r2SCAN meta-GGA gives Mn$_3$NbP$_6$O$_{24}$ (space group R3) an elongation of the equilibrium shape of 1.08, a flatness of the equilibrium shape of 1, a share of the equilibrium shape on its main form of face of 100 %, a mean surface energy of the equilibrium shape of 0.681 J/m², a formation energy of a 5 nm particle of -2.156 eV per atom and a sphericity of the equilibrium shape of 0.81.
r2SCAN meta-GGA gives barium pyrovanadate (Ba$_2$V$_2$O$_7$) (space group P$\bar{1}$) an elongation of the equilibrium shape of 1.013, a flatness of the equilibrium shape of 1.14, a share of the equilibrium shape on its main form of face of 32 %, a mean surface energy of the equilibrium shape of 0.44 J/m², a formation energy of a 5 nm particle of -2.984 eV per atom and a sphericity of the equilibrium shape of 0.83.
r2SCAN+rVV10 gives CaMgS2 (space group R-3m) an elongation of the equilibrium shape of 1, a flatness of the equilibrium shape of 1, a share of the equilibrium shape on its main form of face of 100 %, a mean surface energy of the equilibrium shape of 0.603 J/m², a formation energy of a 5 nm particle of -1.952 eV per atom and a sphericity of the equilibrium shape of 0.81.
r2SCAN+rVV10 gives strontium aluminum arsenide (Sr$_3$AlAs$_3$) (space group Cmce) an elongation of the equilibrium shape of 1.23, a flatness of the equilibrium shape of 1.043, a share of the equilibrium shape on its main form of face of 35 %, a mean surface energy of the equilibrium shape of 0.65 J/m², a formation energy of a 5 nm particle of -1.117 eV per atom and a sphericity of the equilibrium shape of 0.85.